First-principles data

clean C54-TiSi$_{2}$(001), surface Si atom (bonded to 4 Ti, and to Hf of the adsorbate; 0.1 Å above the adsorbate-free surface's top heavy atom) beside intact adsorbed HfCp(NMe2)3, θ = 0.64 nm⁻² / r2SCAN+rVV10 (remark: the thin slab distorts; the surface is metastable, as it has a lower form; partly dissociated, with a bond stretched by over 18%; at best metastable, as a reacted form is lower) / Si-Ti bond length (min) 2.62 Å / largest bonded Si–Ti distance 2.80 Å / Si–Hf bond length to the adsorbate 2.99 Å